Computed values

According to MACE-MPA-0 (machine-learned potential), cubic Ga1 Ir2 Zn1 [Fm-3m] (using the ZnCo2Ga cell parameters) has a lowest zone-centre optic mode frequency (negative when imaginary) of 207.2 1/cm.
According to PBEsol, Cs2NaInBr4 [P2/m] has a lowest zone-centre optic mode frequency (negative when imaginary) of 20.46 1/cm, an average electronic part of the relative permittivity of 3.384 and a directionally averaged long-wavelength refractive index of 1.840.
At the HSE12s level, NbVRu2 [P4/mmm] shows a lowest zone-centre optic mode frequency (negative when imaginary) of 124.5 1/cm.
At the r2SCAN level, orthorhombic S1 Sb3 Sc4 [Cmmm] shows a lowest zone-centre optic mode frequency (negative when imaginary) of 78.81 1/cm.
According to r2SCAN, BaSrAgBi [F-43m] has a lowest zone-centre optic mode frequency (negative when imaginary) of 52.33 1/cm.
According to HSE06, orthorhombic Al1 In1 Sc2 [Pmmm] (using the MgSc2In cell parameters) has a lowest zone-centre optic mode frequency (negative when imaginary) of 114.0 1/cm.
At the rVV10 level, trigonal Mo1 S2 Te2 Ti1 [P3m1] (shear strain of +1.5% between the [11-20] and [0001] directions) shows a lowest zone-centre optic mode frequency (negative when imaginary) of 21.40 1/cm.
According to MACE-MPA-0 (machine-learned potential), cubic Au1 In2 [Fm-3m] (+0.5% biaxial strain parallel to (110)) has a lowest zone-centre optic mode frequency (negative when imaginary) of 103.4 1/cm.
According to PET-OMat-S (machine-learned potential), LaY2In3 [P4/mmm] has a lowest zone-centre optic mode frequency (negative when imaginary) of 64.49 1/cm.
At the r2SCAN level, trigonal Al1 B2 N3 [P3m1] shows a lowest zone-centre optic mode frequency (negative when imaginary) of 246.4 1/cm, a directionally averaged lattice thermal conductivity κL at 300 K of 103.8 W/(m·K), a 300 K lattice thermal conductivity (LTC) transverse to the c axis of 113.6 W/(m·K), a c-axis lattice thermal conductivity at 300 K of 84.22 W/(m·K) and an average lattice thermal conductivity of the isotopically pure crystal at 300 K of 110.2 W/(m·K).
At the r2SCAN level, Ag4Pb2S2Te3Se [P1] shows a lowest zone-centre optic mode frequency (negative when imaginary) of 19.74 1/cm.
According to r2SCAN, half-Heusler TiPdSn [F-43m] has a lowest zone-centre optic mode frequency (negative when imaginary) of 191.1 1/cm.
According to PBEsol, Sc3N2 [P-3m1] (+1% biaxial strain in the (0001) plane) has a lowest zone-centre optic mode frequency (negative when imaginary) of 151.7 1/cm.
At the PBEsol level, cubic Bi1 In4 Sb3 [P-43m] (+2.4% [001] uniaxial strain, lateral dimensions fixed) shows a lowest zone-centre optic mode frequency (negative when imaginary) of 31.85 1/cm.
According to HSE06, tetragonal Al1 La2 [P4/mmm] has a lowest zone-centre optic mode frequency (negative when imaginary) of 49.55 1/cm.
At the r2SCAN level, hexagonal Al1 Au1 S2 [P63/mmc] shows a lowest zone-centre optic mode frequency (negative when imaginary) of 34.93 1/cm, an average electronic part of the relative permittivity of 7.019, a directionally averaged long-wavelength refractive index of 2.649 and a signed birefringence (nε − nω) of 0.363.
At the HSE06 level, Pt9Al2Ga [P-3m1] shows a lowest zone-centre optic mode frequency (negative when imaginary) of 45.59 1/cm.
According to r2SCAN, Cd6Se5Te [P3m1] has a lowest zone-centre optic mode frequency (negative when imaginary) of 19.89 1/cm, a directionally averaged lattice thermal conductivity κL at 300 K of 4.681 W/(m·K), a 300 K lattice thermal conductivity (LTC) transverse to the c axis of 4.939 W/(m·K) and an average lattice thermal conductivity of the isotopically pure crystal at 300 K of 4.760 W/(m·K).
At the PBEsol level, hexagonal Ba2 Cu1 Sn2 Zn1 [P-6m2] shows a lowest zone-centre optic mode frequency (negative when imaginary) of 53.97 1/cm, a phonon-limited basal-plane resistivity at 300 K of 24.41 μΩ cm, a phonon contribution to the c-axis resistivity at 300 K of 1911 μΩ cm, an e-ph coupling constant of 0.246 and an electron MFP at 300 K of 10.57 nm.
According to PBEsol, monoclinic Al2 C1 Fe2 La2 [C2/m] has a lowest zone-centre optic mode frequency (negative when imaginary) of 102.3 1/cm.
According to r2SCAN, CdPtSn2O6 [Cmmm] has a lowest zone-centre optic mode frequency (negative when imaginary) of 63.52 1/cm.
According to PBEsol, hexagonal Au1 Ba1 O2 [P63/mmc] (shear strain of +1.12% between the [0001] and [11-20] directions) has a lowest zone-centre optic mode frequency (negative when imaginary) of 27.18 1/cm.
At the MACE-MPA-0 (machine-learned potential) level, rhombohedral B2 Na2 O6 Zr1 [R-3m] shows a lowest zone-centre optic mode frequency (negative when imaginary) of -145.9 1/cm.
According to r2SCAN, rhombohedral Mg1 O6 Sc2 Sn1 [R3] (pressurized to 8 GPa) has a lowest zone-centre optic mode frequency (negative when imaginary) of 203.5 1/cm, an average electronic part of the relative permittivity of 3.968, a directionally averaged long-wavelength refractive index of 1.992 and a signed birefringence (nε − nω) of -0.060.
According to PBEsol, orthorhombic S1 V1 [Pnma] (-0.5% biaxial strain parallel to (001)) has a lowest zone-centre optic mode frequency (negative when imaginary) of 139.2 1/cm.
According to PBEsol, Sc3Au2Cu [P4/mmm] has a lowest zone-centre optic mode frequency (negative when imaginary) of 57.74 1/cm.
According to rVV10, Pt2SSe3 [Cm] (at 4 GPa) has a lowest zone-centre optic mode frequency (negative when imaginary) of 90.01 1/cm.
According to optB88-vdW, tetragonal Al2 Rh1 Zr1 [P4/mmm] has a lowest zone-centre optic mode frequency (negative when imaginary) of 120.1 1/cm.
At the r2SCAN level, cubic K1 Li2 P1 [Fm-3m] shows a lowest zone-centre optic mode frequency (negative when imaginary) of 165.4 1/cm.
At the PBEsol level, Li3Sc3Ag3Al2Ga [Imm2] (-1% biaxial strain in the (001) plane) shows a lowest zone-centre optic mode frequency (negative when imaginary) of 78.39 1/cm.
According to r2SCAN, HgZnSn2Sb4 [I-4] has a lowest zone-centre optic mode frequency (negative when imaginary) of 33.33 1/cm.
At the PET-OMAD-S (machine-learned potential) level, CdZn3Ge2O8 [R-3m] shows a lowest zone-centre optic mode frequency (negative when imaginary) of 74.20 1/cm, a directionally averaged lattice thermal conductivity κL at 300 K of 4.512 W/(m·K), a 300 K lattice thermal conductivity (LTC) transverse to the c axis of 4.434 W/(m·K), a c-axis lattice thermal conductivity at 300 K of 4.669 W/(m·K) and an average lattice thermal conductivity of the isotopically pure crystal at 300 K of 4.579 W/(m·K).